First-principles data

With r2SCAN, we obtain for the (11-20) surface of Co2Pd2Ni (R3m, #160) (5.2 Å film) a net spin moment of 1.04 Bohr magnetons per atom.